crystal, space group, method, resistivity times mean free path along worst axis [×10⁻¹⁶ Ω m²]
HfTiSi2, Pmn21, r2SCAN meta-GGA, 35.3
Sr₂Ni₄Sb₃As, "P4̄m2, No. 115", r2SCAN meta-GGA, 37.5